Formula  System  Method  Remark  Result
otherwise hydrogen-terminated Si(110) surface  reaction SiH2Cl2(g) → SiH2Cl* + Cl* (dissociative adsorption; SiH2Cl goes to the Ge atom and Cl to the Si atom) at two bonded surface atoms (bare Si and bare Ge), periodic surface cell, 1.25 nm²  HSE06-D3(BJ)//r²SCAN+rVV10  r2SCAN+rVV10 missed its lab check on barriers  surface reaction barrier from the adsorbed reactant, E_act 0.17 eV; ΔE_TS with reactants at infinite separation as reference -0.34 eV; reverse activation energy 1.90 eV; overall activation energy, largest rise from any state to a later one 0.17 eV
OH-terminated a-SiO2, 4.1 OH/nm²  etch step (*O)3SiF + H(g) → (*O)2SiF• + *OH (H• breaking the Si-O back bond, from the O side), initial Si site coordination: 1 F at 1.58 Å + 3 O at 1.60/1.61/1.63 Å, A_cell = 1.45 nm²  HSE06-D3(BJ)//r²SCAN+rVV10  this method missed its lab check on barriers; one patch of a glass that a learned potential made; one site of one small amorphous model; semilocal DFT tends to lower or remove radicals' barriers; the reference surface relaxed to a lower form; the surface is metastable, as it has a lower form  forward activation barrier starting from the adsorbed reactant 1.57 eV; saddle-point energy relative to the separated reactants 1.54 eV; reverse activation energy 1.81 eV; overall energy barrier (largest energy rise from any state to any later state) 1.57 eV
dimer-reconstructed Si(100)-(2×1) surface with each dimer atom capped by one Cl  etch step (*Si)2(*SiCl)GeCl + HCl(g) → (*Si)2GeCl2 + *SiHCl (HCl breaking the Ge-Si dimer bond; Ge in place of the reacting Si atom), 1.18 nm^2 surface supercell  HSE06-D3(BJ)//r²SCAN+rVV10  r2SCAN+rVV10 missed its lab check on barriers; a lower path may exist  forward activation barrier starting from the adsorbed reactant 2.07 eV; saddle-point energy relative to the separated reactants 1.87 eV; reverse activation energy 1.59 eV
P2O5-SiO2 glass with an atomic ratio Si:P of 8:1 (model composition Si32P4O74)  reaction Si-O + HBr → Si-Br + H-O of one molecule with one Si-O bond, for the bond with the lowest-energy transition state found  r²SCAN on r²SCAN+rVV10 geometries  barely checked against measurements; the glass is a bond-switching model; probably about 0.2 eV too low, to judge by coupled cluster on molecules  energy barrier relative to the most stable pre-reaction complex at the bond 0.88 eV
bare Ru(0001)  reaction [C2F3O2]* + Hf(NMe2)4 → NMe2* + [C2F3O2]Hf(NMe2)3* (Hf(NMe2)4 = tetrakis(dimethylamido)hafnium) at a full inhibitor layer of CF3COOH (bound by CF3COOH → C2O2F3* + ½ H2; 6.3 per nm²), 1.57 nm² cell  r²SCAN+rVV10  not checked against measurements; from a constrained structure, not a true saddle; its electronic state is in doubt; the adsorbed precursor is ionized, so this holds only at about one per cell  E_TS − E_IS, with the adsorbed state as initial state (IS) 5.74 eV
clean (110) surface of molybdenum  reaction Mo(PhEt)2 → C16H19Mo* + H* (by C-H scission; Mo(PhEt)2 = bis(ethylbenzene)molybdenum) at a full inhibitor layer of pyridine (bound by pyridine → C5H4N* + ½ H2; 4.6 per nm²), less one molecule per cell,, simulation cell cross-section 1.54 nm²  r²SCAN+rVV10  not checked against measurements; a spectator ligand has slipped on or left its metal  E_TS − E_IS, with the adsorbed state as initial state (IS) 1.90 eV
β-Si3N4(0001) with 6.0 NH2 and 6.0 NH per nm²  reaction N-H* + Ta(NtBu)(NEt2)3 → N-Ta(NtBu)(NEt2)2* + HNEt2 (first ligand exchange), 1.50 nm² cell  r²SCAN+rVV10  this method missed its lab check on barriers  surface reaction barrier from the adsorbed reactant, E_act 1.37 eV; ΔE_TS with reactants at infinite separation as reference 0.36 eV; activation energy of the reverse reaction starting from the adsorbed products 0.56 eV
AlN(0001) with 0.75 ML NH2 + 0.25 ML NH3 on the surface Al atoms  reaction N-H* + MoOF4 → N-MoF4(OH)*, simulation cell cross-section 1.00 nm²  HSE06-D3(BJ)//r²SCAN+rVV10  r2SCAN+rVV10 missed its lab check on barriers; a lower path may exist; includes a surface proton's move; other bonds change too; the polar slab has an unscreened field  E_TS − E_IS, with the adsorbed state as initial state (IS) 0.75 eV
amorphous HfO2 with 6.7 OH per nm²  reaction O-H* + Ru(C6H6)(chd) → O-Ru(chd)(C6H6·H)* (Ru(C6H6)(chd) = (benzene)(1,3-cyclohexadiene)ruthenium), 1.19 nm² cell  rev-vdW-DF2//r²SCAN+rVV10  r2SCAN+rVV10 missed its lab check on barriers; a lower path may exist; one patch of a glass that a learned potential made  E_TS − E_IS, with the adsorbed state as initial state (IS) 1.82 eV; ΔE‡ relative to the separated reactants 0.80 eV
HfF4(100) surface  ligand transfer F* + AlCl(CH3)2 → CH3* + AlFCl(CH3), which hands CH3 to a top Hf atom (originally bonded to 6 F), 1.52 nm^2 surface supercell  HSE06-D3(BJ)//r²SCAN+rVV10  r2SCAN+rVV10 missed its lab check on barriers; a higher saddle may lie on the way; a lower path may exist; the barrier may be largely the molecule's release from another site  forward activation barrier starting from the adsorbed reactant 1.28 eV; saddle-point energy relative to the separated reactants -0.46 eV; E_a,rev (from the adsorbed products) 1.00 eV; overall activation energy with desorption included, taken as the largest climb from any state to a later one 2.06 eV
clean (110) surface of tungsten  reaction Al(iBu)3 → C12H26Al* + H* (by C-H scission; Al(iBu)3 = triisobutylaluminium), simulation cell cross-section 1.48 nm²  rev-vdW-DF2//r²SCAN+rVV10  r2SCAN+rVV10 missed its lab check on barriers  E_TS − E_IS, with the adsorbed state as initial state (IS) 0.39 eV; ΔE‡ relative to the separated reactants -2.20 eV
amorphous Al2O3 film surface with an areal OH density of 7.2/nm²  reaction SiCl4 → SiCl3* + Cl*, simulation cell cross-section 1.11 nm²  rev-vdW-DF2//r²SCAN+rVV10  r2SCAN+rVV10 missed its lab check on barriers; a higher saddle may lie on the way; includes a surface proton's move; one patch of a glass that a learned potential made; other bonds change too; the slab has a lower form  E_TS − E_IS, with the adsorbed state as initial state (IS) 0.22 eV
clean TiN(100) surface  reaction thiophene → C4H3S* + H* (by C-H scission, on the surface's metal atoms), simulation cell cross-section 1.16 nm²  r²SCAN+rVV10  this method missed its lab check on barriers  E_TS − E_IS, with the adsorbed state as initial state (IS) 1.83 eV; ΔE‡ relative to the separated reactants 0.54 eV
hydroxylated m-ZrO2(-111) with 4.5 bridging OH/nm²  reaction O-H* + MoO2Cl2 → O-MoO2Cl* + HCl, simulation cell cross-section 1.33 nm²  r²SCAN+rVV10  this method missed its lab check on barriers; a higher saddle may lie on the way; includes a rearrangement of the surface; the saddle covers only part of the step  E_TS − E_IS, with the adsorbed state as initial state (IS) 0.50 eV
ZrF4(-111) in the β phase  ligand transfer F* + SiHCl(CH3)2 → Cl* + SiHF(CH3)2, which hands Cl to a top Zr atom (originally bonded to 6 F), 1.80 nm^2 surface supercell  ωB97M-V//r²SCAN+rVV10  r2SCAN+rVV10 missed its lab check on barriers; the barrier may be largely the molecule's release from another site  forward activation barrier starting from the adsorbed reactant 1.00 eV; saddle-point energy relative to the separated reactants 0.32 eV; E_a,rev (from the adsorbed products) 0.87 eV; overall activation energy with desorption included, taken as the largest climb from any state to a later one 1.00 eV
clean Si(001)-(2×1) with one P substituted at the closest like top-layer site that is not bonded to the reaction site  reaction AsH3(g) → AsH2* + H* (dissociative adsorption) at the two atoms of one dimer (bare Si and bare Si), periodic surface cell, 2.36 nm²  rev-vdW-DF2//r²SCAN+rVV10  r2SCAN+rVV10 missed its lab check on barriers; the adsorbed state is at another site  surface reaction barrier from the adsorbed reactant, E_act 0.60 eV
otherwise H-covered 4H-SiC(0001)  reaction SiH3* → SiH2* + H* (decomposition of an adsorbed fragment; the group's H moves to a surface Si atom that is two bonds from its site) at two neighbouring top atoms (Si-SiH3 and bare Si), periodic surface cell, 0.98 nm²  HSE06-D3(BJ)//r²SCAN+rVV10 with a CCSD(T) cluster correction  r2SCAN+rVV10 missed its lab check on barriers  reaction barrier 0.55 eV; reverse activation energy 0.76 eV
clean Si0.25Ge0.75(001)-2×1, strained to the lattice of Si (−3.0%)  reaction GeH4(g) → GeH3* + H* (dissociative adsorption) at the two atoms of one dimer (bare Si and bare Si), 2.36 nm² cell  HSE06-D3(BJ)//r²SCAN+rVV10  r2SCAN+rVV10 missed its lab check on barriers; one random arrangement of the alloy; other bonds change too; the saddle covers only part of the step  surface reaction barrier from the adsorbed reactant, E_act 0.41 eV; ΔE_TS with reactants at infinite separation as reference -0.12 eV
uncovered Pt(111) surface  reaction Cl* + SiMe3* → SiMe3Cl (ligand's removal by a reducing agent's fragment; following SiMe3Cl → SiMe3* + Cl*; the grafted Si is bonded to one Pt of the surface), periodic surface cell, 1.07 nm²  rev-vdW-DF2//r²SCAN+rVV10  not checked against measurements; its electronic state is in doubt  reaction barrier 1.26 eV; activation energy of the reverse reaction starting from the adsorbed products 0.81 eV
(100) surface of copper carrying 3.9 Br per nm² on the terrace  etch step *CuBr + *Br → CuBr2(g) (the Cu is an adatom, and takes Br from the terrace), 1.01 nm^2 surface supercell  r²SCAN+rVV10  not checked against measurements  activation energy E_a 0.03 eV; E_a,rev (from the adsorbed products) 0.13 eV
bare c(4×4)β-reconstructed GaAs(001) surface  reaction Al(CH3)3(g) → Al(CH3)2* + CH3* (dissociative adsorption) at the two atoms of one dimer (bare As and bare As), middle dimer in its block, cell area 1.28 nm²  r²SCAN+rVV10  this method missed its lab check on barriers  surface reaction barrier from the adsorbed reactant, E_act 1.40 eV; ΔE_TS with reactants at infinite separation as reference 0.75 eV; reverse activation energy 1.88 eV; overall activation energy, largest rise from any state to a later one 1.40 eV
Ge(111) surface covered with adsorbed chlorine  reaction AsH3(g) + Cl* → AsH2* + HCl(g) (exchange with a surface group; the two bonds swap partners) at a surface Ge atom, periodic surface cell, 1.25 nm²  HSE06-D3(BJ)//r²SCAN+rVV10 with a ωB97M-V cluster correction  not checked against measurements  surface reaction barrier from the adsorbed reactant, E_act 1.68 eV; ΔE_TS with reactants at infinite separation as reference 1.53 eV; activation energy of the reverse reaction starting from the adsorbed products 1.85 eV; overall reaction barrier, maximum energy rise from any state to a subsequent state, including product desorption 1.68 eV
Cl-covered Si(001)-2×1  reaction Sn (second layer) + Si (top layer) → Sn (top layer) + Si (second layer) (direct exchange between the top two layers; the two bonded atoms swap places directly, with no adatom or vacancy to help), periodic surface cell, 2.36 nm²  r²SCAN+rVV10  not checked against measurements  reaction barrier 2.91 eV; reverse activation energy 2.91 eV
uncovered Co(0001) surface  reaction EtSH → SEt* + H* (dissociative adsorption), periodic surface cell, 0.84 nm²  r²SCAN+rVV10  this method missed its lab check on barriers; no saddle was found; the barrier from the intact adsorbed state is unknown  activation barrier relative to the start of the reaction pathway 0.00 eV